DFT results

- Ca1 Li2 Na2 P2 (#166): GGA-PBEsol formation energy -0.69 eV per atom